1. Sc:ZrO₂ in the antipolar Pbca phase, 12.5 cation% Sc, with compensating V_O on 3.12% of O sites, fully relaxed, single Zr₂₈Sc₄O₆₂ SQS: r2SCAN meta-GGA (remark: not checked against measurements) calculated energy gap (counting any defect levels) 4.14 eV
2. rutile-structured TiO₂ with 2 scandium substituted for titanium and 1 missing oxygen atom per 8 formula units, lowest-energy ordering found, stress-free Imm2 structure, ideal rutile setting with a ≤ b: DFT-LDA (remark: not checked against measurements) a 4.598 angstrom, lattice constant b 4.598 angstrom, c 3.025 angstrom, cell volume per formula unit 31.92 Å3, max. cell-angle deviation from 90° 3.3 deg
3. Hf₀.₅Zr₀.₅O₂ (Pca2₁) doped with Si at 9.38% of the cation sublattice, fully relaxed, single Zr₁₅Hf₁₄Si₃O₆₄ SQS: DFT (PBEsol) (remark: not checked against measurements) average ion-clamped dielectric constant ε∞ 5.19
4. bare Ru(0001), surface Ru atom (bonded to 9 Ru, and to N and Al of the adsorbate; 0.1 Å above the adsorbate-free surface's top heavy atom; one of 3 alike) beside intact adsorbed Al(NMe2)3, coverage 0.99 per nm²: r2SCAN on r2SCAN+rVV10 geometries ground-state Bader charge of Ru -0.10 e, final-state partial charge on Ru from Bader analysis, including the charge of the core hole -0.33 e
5. the gas-phase dissociation BH2(OH)⁺ → BH2⁺ + OH: ωB97M-V//ωB97X-D3(BJ) (remark: not checked against measurements) D(0 K) 3.74 eV
6. InGaZnO₄ quenched into the amorphous state at 270 K ps⁻¹, Zn atom (bonded to 4 O; 3.71 Å from the defect) at an O vacancy holding two H (charge 0; as two H on metals; the missing O was bonded to 3 Zn; nearest metals Zn at 1.6 Å, Zn at 2.1 Å, Zn at 2.3 Å, Zn at 3.1 Å and In at 3.7 Å): LAK on r2SCAN geometries (remark: such values missed their lab check; a learned potential made the glass) C_Q(⁶⁷Zn) -26.1 MHz
7. free pair of neutral magnesium atoms, lowest-energy spin-unrestricted solution found: scalar-relativistic r2SCAN excess of α over β electrons at an interatomic distance of 0.1 Å 0.00, excess of α over β electrons at an interatomic distance of 0.125 Å 0.00, excess of α over β electrons at an interatomic distance of 0.15 Å 0.00, excess of α over β electrons at an interatomic distance of 0.2 Å 0.00, excess of α over β electrons at an interatomic distance of 0.25 Å 0.00, excess of α over β electrons at an interatomic distance of 0.3 Å 0.00
8. H atom transfer from adsorbed CH₂CHCHCH to the Al-terminated θ-CuAl₂(001) surface, leaving CHCHCHCH*: harmonic transition-state theory on RPBE//rev-vdW-DF2 log10(kf/s⁻¹) at 200 °C 1.1, log10(kf/s⁻¹) at 300 °C 3.3, log10(kf/s⁻¹) at 400 °C 4.8, 300 °C reverse rate constant per site at unit coverages, log10(k/s⁻¹) 7.8
9. zinc-blende GaAs (space group F-43m), vacancy of Ga next to interstitial H, charge -1, spin 1/2, about Cs symmetry, nucleus: As with 4 Ga at 2.45 to 2.47 Å, 4.14 Å from the atom with the most spin, mean of 2 alike: HSE06 hybrid DFT (remark: probably depends on the cell's size; rough, as it's sensitive to the k-mesh) CQ(⁷⁵As) -5.39 MHz, asymmetry parameter of the electric-field-gradient (EFG) tensor 0.86
10. reaction CH3CH* → CH2CH* + H* on Si-terminated ZrSi2(021) (axes c < a < b): optB88-vdW//rev-vdW-DF2 (remark: not checked against measurements) reaction energy with each species adsorbed separately -0.36 eV
11. SiOCH, modeled as methylated amorphous SiO₂ with 2.8 Si-CH₃ and 1.4 OH per nm², reaction O-H* + WCl5 → O-WCl4* + HCl, surface cell area 1.45 nm²: r2SCAN+rVV10 (remark: this method missed its lab check on barriers; one patch of a glass that a learned potential made; the slab may have a lower form) surface reaction barrier starting from the adsorbed state 0.64 eV, apparent activation energy relative to the separated reactants -0.28 eV
12. dissociation of adsorbed CH₂CHCHC into adsorbed CHCHCHC and H on Mo(110): harmonic transition-state theory on r2SCAN+rVV10//rev-vdW-DF2 (remark: the same calculation in rev-vdW-DF2 missed its lab check on barriers) log10(kf/s⁻¹) at 200 °C 10.7, log10(kf/s⁻¹) at 300 °C 11.1, log10(kf/s⁻¹) at 400 °C 11.5, 300 °C reverse rate constant per site at unit coverages, log10(k/s⁻¹) 4.3